Task: estimate the B3LYP-D4/C-PCM result for the first transition state in the aqueous oxidation of the Si-Si bond of SiHF2-SiH3 (a cluster model of silicon) by H2O2 (3 further explicit waters, etchant at 1 mol/L, multistep oxidation; at this point: Si-O forms and H transfer).
Answer: Si-Si distance (bond to the leaving group) 2.357 Å, magnitude of the imaginary frequency 383 cm-1, Si-O distance (forming bond) 1.983 Å and angle between the forming bond and the bond to the leaving group 86 degrees